First-principles data

We ran RPBE on the hexagonal Nb3S4 (10-10) surface in P6_3/m, No. 176 and found that its E_ad of O using RPBE is -2.23 eV.